Simulation summary

[r2SCAN meta-GGA] CaNb2O6 [#12], calculated at 300 K: median speed (heat carriers along the best direction) = 2.7 km/s, median lifetime (heat carriers along the best direction) = 5.2 ps
[r²SCAN+rVV10] MnPSe3 [#12], calculated at 300 K: median speed (heat carriers along the best direction) = 2.0 km/s, median lifetime (heat carriers along the best direction) = 16 ps
[r²SCAN+rVV10] MgAl2S4 [#166], calculated at 600 K: median speed (heat carriers along the worst direction) = 2.3 km/s, median lifetime (heat carriers along the worst direction) = 120 ps
[r²SCAN+rVV10] Sr2BiGaS5 [#36], calculated at 600 K: median speed (heat carriers along the best direction) = 1.5 km/s, median lifetime (heat carriers along the best direction) = 3.1 ps
[r²SCAN+rVV10] Au2Se [#129], calculated at 300 K: median speed (heat carriers along the best direction) = 1.0 km/s, median lifetime (heat carriers along the best direction) = 6.2 ps
[r2SCAN meta-GGA] SrAuScS3 [#11], calculated at 600 K: median speed (heat carriers along the best direction) = 1.6 km/s, median lifetime (heat carriers along the best direction) = 2.3 ps
[r²SCAN+rVV10] P2S7 [#2], calculated at 300 K: median speed (heat carriers along the best direction) = 1.3 km/s, median lifetime (heat carriers along the best direction) = 5.2 ps
[r2SCAN meta-GGA] Bi2MnS4 [C2/m], at 300 K: median speed (heat carriers along the worst direction) = 1.2 km/s, median lifetime (heat carriers along the worst direction) = 11 ps